Cl/Si(100)-(2×1) (1 ML, one Cl per dimer atom), F atom (in F2S, which has no bond to the surface; bonded to S; one of 2 alike) of reacted SF4 (split into F2S (with no bond to the surface) and 2 × F (on Si)), adsorbate coverage of 0.85 per nm² | r²SCAN on r²SCAN+rVV10 geometries (remark: other products may be lower; less sure, as electrons probably drifted into a level that the hole pulls down) | F Bader charge (core-hole state, incl. hole charge) 0.04 e | adsorbate Bader electron gain in the core-hole state (overstates charge transfer) 0.21